Simulation summary

[r2SCAN+rVV10] α-cristobalite SiO2(101) with 4.9 single silanols per nm², etch step (*O)SiF3 + HCl(g) → *OH + SiClF3(g) (HCl breaking the last Si-O back bond), 1.63 nm² cell: interatomic distance between the newly bonded O and H atoms in the product = 0.97 Å